Computed values

Compound	Case	Method	Remark	Result
β-Si3N4(0001) covered with NH2 (6.0 nm⁻²) and NH (6.0 nm⁻²)	band of the symmetric C-H stretch of CH3 bonded to N (one mode per cell) at the reacting site after the step N-H* + SiMe2(NMe2)2 → N-SiMe(NMe2)2* + CH4, 1.5 nm² surface cell	rev-vdW-DF2	the product may have lower forms	average length of the bonds undergoing the stretching vibration 1.111 angstrom
α-cristobalite SiO2(101) with 4.9 single silanols per nm²	band of the O-H stretch of OH bonded to Hf (the higher in wavenumber of 2 such; one mode per cell) at the reacting site after the step Hf-O-H* + SiH3(NiPr2) → Hf-O-SiH3* + HNiPr2 (earlier: HfCl4 binds at O-H and loses Cl as HCl, then H2O replaces the grafted group's Cl with OH, releasing HCl (three times)), 1.6 nm² cell	r²SCAN+rVV10	the product may have lower forms	average length of the bonds undergoing the stretching vibration 0.959 angstrom; Cartesian IFC between the bonded atoms in the bond direction 51.2 eV/Å²
silicon (100)-(2×1) surface with one NH2 group and one hydrogen atom per dimer and the groups lined up on one side of the row	band of the antisymmetric Hf-Cl stretch of Cl bonded to Hf (mixed with the motion of the slab's own bonds; one mode per cell) at the reacting site after the step N-H* + HfCl4 → N-HfCl3* + HCl, 1.2 nm² surface cell	r²SCAN+rVV10	the product may have lower forms	average length of the bonds undergoing the stretching vibration 2.406 angstrom; Cartesian IFC between the bonded atoms in the bond direction 9.0 eV/Å²